Ca3MgO4 (Pmmm), (001) surface, ending in half a plane of CaO over Ca, from the bulk band edges by hybrid DFT (HSE06) => CBM depth below vacuum -0.70 eV